Simulation summary

O6 Pb1 Sr1 Ti2 [P4/mmm, no. 123], same cell size and shape as SrPbSn2O6
functional: optB88-vdW
remark: doubtful
direction-averaged hole mass m_h (harmonic mean): 1.614 m_0

MnS2 (manganese disulfide) [Pa-3, no. 205]
functional: HSE
largest single-site spin moment (m_max): 1.106 μ_B
expt.: MnS2 (pyrite, Pa-3): ordered moment = 5 μB (for Mn)